Calculated properties

compound; symmetry; functional; shear modulus [GPa]; Young's modulus [GPa]
nickel gallium silicide (Ni4GaSi7); I-42m; r²SCAN; 74; 194